First-principles data

Calculations on orthorhombic lead bromide chloride (PbBrCl) in Pnma with r2SCAN+rVV10 yield an elastic tensor component C44 of 16.3 GPa, an elastic tensor component C55 of 12.7 GPa and an elastic tensor component C66 of 26.7 GPa.